Computed values

Calculations on A7 Sb with HSE06+D3(BJ) yield a calculated energy band gap of 0.00 eV. Experimentally, Sb (amorphous) has a band gap of 0.1 eV.
With HSE06, we obtain for wurtzite MgSe (space group P63mc, No. 186) a calculated energy band gap of 3.64 eV. Experimentally, MgSe (zincblende, F-43m) has a band gap of 4.0 eV.
Calculations on chalcopyrite MgSnP2 with HSE06 yield a calculated energy band gap of 2.13 eV.
With HSE06, we obtain for Li2Ba2ZrS5 (space group C2/m, No. 12) (-0.5% (001) biaxial strain) a calculated energy band gap of 1.91 eV.
Calculations on Ga3AlAsP3 (space group Pmm2) with HISS+SOC yield a calculated energy band gap of 2.27 eV.
With LDA, we obtain for YSc2In2N5 (space group I4/mmm, No. 139) a calculated energy band gap of 0.38 eV.
With HSE06, we obtain for Al2O3 (space group C2/m) a calculated energy band gap of 6.53 eV. Measurements on Al2O3 (phase not stated) find a band gap of 8.8 eV (direct).
With HSE06, we obtain for VPtGa (space group F-43m, No. 216) (keeping the NbPtGa lattice) a calculated energy band gap of 1.21 eV.
With HSE06, we obtain for NbMoSi2 (space group P3m1, No. 156) a calculated energy band gap of 0.00 eV.
Calculations on Pt3Au2 (space group P-3m1) (+2% biaxial strain in the (11-20) plane) with HSE06 yield a calculated energy band gap of 0.00 eV.
With PBEsol0, we obtain for SbInO3 (space group Pna21) a calculated energy band gap of 4.22 eV.
With HISS, we obtain for B6C (space group R-3m, No. 166) (remark: doubtful) a calculated energy band gap of 0.53 eV.